Computed values

In6Si6PTe17 (Cm)
functional: r2SCAN+D3(BJ)
unit-cell edge length a: 16.00 Å
length of lattice vector b: 12.17 Å
unit cell dimension c: 10.06 Å